PBEsol predicts that S substituting for Cl (next to 2 Ti) in a sheet of ZnTiO2Cl2 (1 in 8) (remark: doubtful) has an EA of 6.9 eV.